Calculated properties

Task: estimate the HSE06 result for the ZrPbO<sub>3</sub> (1 1 0) surface (P2<sub>1</sub>/c, #14) (8.7 Å film).
Answer: calculated band gap E<sub>g</sub> 3.10 eV